DFT results

r2SCAN meta-GGA gives Hf5Fe4Ir (P4/mmm, No. 123) a volume of 15.9 Å³/atom. r2SCAN+U gives Rb2NaNpBr6 (P2_1/c, No. 14) a volume of 36.2 Å³/atom. r2SCAN meta-GGA predicts that La2Pt3CuZn4 (P-4m2, No. 115) has a volume of 19.0 Å³/atom. r2SCAN meta-GGA gives Ta4Nb3Re (P4/mmm) a volume of 17.5 Å³/atom. r2SCAN meta-GGA gives Ca2PaS4 (Pbam) a volume of 24.9 Å³/atom. r2SCAN+rVV10 predicts that Na2OsBr6 (P2_1/c, No. 14) has a volume of 26.7 Å³/atom. r2SCAN meta-GGA predicts that RuIr6Zn (P4/mmm, No. 123) has a volume of 14.0 Å³/atom. r2SCAN meta-GGA predicts that TaPd12Ga3 (P4/mmm, No. 123) has a volume of 14.8 Å³/atom. r2SCAN+U gives MgCrP2O7 (C2) a volume of 11.0 Å³/atom. r2SCAN meta-GGA predicts that BaCa2Zn2 (P2_1/m, No. 11) has a volume of 33.6 Å³/atom. r2SCAN meta-GGA gives Cs3ReH8 (I-42m, No. 121) a volume of 17.0 Å³/atom. r2SCAN meta-GGA gives K2TlF5 (Pnma, No. 62) a volume of 15.7 Å³/atom. r2SCAN+rVV10 predicts that Na2Cd3Cl8 (C2/m, No. 12) has a volume of 25.4 Å³/atom. r2SCAN+rVV10 gives Rb3N2F9 (P321) a volume of 20.5 Å³/atom. r2SCAN meta-GGA predicts that YAuAl (P-62m) has a volume of 20.8 Å³/atom. r2SCAN+U gives Mg3Fe3O8 (R-3m, No. 166) a volume of 10.4 Å³/atom. r2SCAN meta-GGA predicts that Ti5NbZn2 (I4/mmm, No. 139) has a volume of 16.5 Å³/atom. r2SCAN+rVV10 gives C12H13NO2 (P21) a volume of 8.9 Å³/atom. r2SCAN meta-GGA predicts that YMn2AlC (Cmcm, No. 63) has a volume of 15.3 Å³/atom. r2SCAN meta-GGA predicts that Th3AlC3 (P4/mmm, No. 123) has a volume of 19.0 Å³/atom. r2SCAN meta-GGA gives Sc3Mg2Ag4 (P-3m1) a volume of 19.6 Å³/atom. r2SCAN+rVV10 gives Ba2Pd3SnSb4 (P-4m2, No. 115) a volume of 25.7 Å³/atom. r2SCAN meta-GGA predicts that La4Ge3Si (Pmm2) has a volume of 26.7 Å³/atom. r2SCAN meta-GGA predicts that ZrCuGa (P-6m2, No. 187) has a volume of 16.5 Å³/atom.